Simulation summary

wurtzite GaN (space group P63mc), Mg on Ga's site, charge 0, spin 1/2, about C1 symmetry / r2SCAN on HSE06 geometries (remark: may not be the lowest state of this charge; the cell is far too small for this state) / total spin population on the Ga atoms -0.05 electrons / total spin population on the Mg atoms 0.00 electrons / total spin population on the N atoms 1.04 electrons
monoclinic InGaZnO₄ (indium gallium zinc oxide) (space group P2/m), V_{Zn} defect, Ga and Zn arranged in rows, -1 charge state, total spin 1/2, symmetry close to Cs / DD-PBE0 on HSE06 geometries (remark: this charge is never the stable one) / total spin population on the Ga atoms 0.00 electrons / total spin population on the In atoms -0.02 electrons / total spin population on the O atoms 1.02 electrons / total spin population on the Zn atoms 0.00 electrons
beta-Ga₂O₃ (space group C2/m), N_{O}–Hᵢ complex, q = +1, S = 1/2, 3-fold coordinated O site with a mean Ga–O distance of 1.87 Å, approximate C1 symmetry / r2SCAN on HSE06 geometries (remark: this charge is never the stable one) / total spin population on the Ga atoms -0.02 electrons / total spin population on the H atoms 0.00 electrons / total spin population on the N atoms 0.87 electrons / total spin population on the O atoms 0.15 electrons